When TiNbRu [Cmcm] is calculated with r2SCAN, the absorptive part ε$_{2}$ of the interband dielectric function averaged from 800 to 2500 nm is 35. When trigonal IrMnAsO$_{6}$ [#163] is calculated with r²SCAN+U, the G is 70.1 GPa, the Young's modulus is 178 GPa, the Poisson's ratio σ is 0.27, the mass density is 7.19 g/cm^3, the bulk modulus B is 114 GPa and the elastic anisotropy (universal index) is 0.84. We ran r2SCAN on monoclinic GaNiBa [#14] and found that its magnitude of C$_{Q}$(Ni) is 15.5 MHz, its highest NQR transition frequency for Ni is 8.04 MHz, its electric field gradient V$_{zz}$ at Ga is -11.6 ×10²¹ V/m², its asymmetry parameter η of the Ga EFG tensor is 0.63, its magnitude of C$_{Q}$(Ga) is 48.1 MHz and its highest NQR transition frequency for Ga is 25.6 MHz. We ran r²SCAN+rVV10 shifted to the HSE06 gap on monoclinic PmPrTl$_{2}$Se$_{4}$ [#10] and found that its RI (long-wavelength limit) is 2.73, its optical dielectric constant is 7.46, its index of refraction at 589 nm is 3.00, its optical anisotropy Δn in the long-wavelength limit is 0.037, its birefringence Δn at 589 nm is 0.048 and its direct optical absorption onset E$_{onset}$ at 1 μm⁻¹ is 2.63 eV.